Computed values

* monoclinic Ga$_4$Al$_3$As$_7$ (C2): LDA theoretical widest band gap in the vicinity of the Fermi level 0.959 eV, theoretical energy of the lowest unoccupied state relative to the highest occupied state 0.959 eV
* monoclinic PbCd$_2$Se$_3$ (010) (C2/c), 12.3 Å thick layer: PBEsol electron affinity 4.2 eV